Calculated properties

Formula & Symmetry & Case & Theory & Remark & Result \\
\hline
ScTi$_{2}$Cr$_{3}$ & P4/mmm & biaxial ε$_{∥}$ = +3.6%, (001) plane & DFT-r2SCAN & doubtful & DOS within ~0.4 eV of E$_{F}$ 0.767 states/eV per atom; degree of spin polarisation around E$_{F}$ -43.24 %; maximum site-projected spin moment 3.528 μ_B \\
P$_{8}$Te$_{9}$ & R$\bar{3}$m & - & rev-vdW-DF2 & - & DOS within ~0.4 eV of E$_{F}$ 0.259 states/eV per atom \\